Simulation summary

GeSiSe3 (C2/m), (20-1) surface plane; r²SCAN+rVV10; γ_surf 0.29 J m⁻²
SnTaO3 (C2), (001) surface; r²SCAN; γ_surf 0.46 J m⁻²
GaMgLiF6 (P42nm), (100) surface plane; r²SCAN; γ_surf 0.81 J m⁻²
scheelite-type ScVO4 (I41/a), (112) surface; r²SCAN; γ_surf 0.91 J m⁻²
PbMo6S8 (R-3), (01-12) surface; r²SCAN; γ_surf 0.51 J m⁻²
Ga3SiCN3 (Pm), (011) surface plane; r²SCAN (remark: may be polar); γ_surf 2.11 J m⁻²
Heusler Cu2TiIn (Fm-3m), (111) surface; r²SCAN; γ_surf 1.65 J m⁻²
GaCdCuS3 (C2221), (011) surface plane; r²SCAN+rVV10; γ_surf 0.64 J m⁻²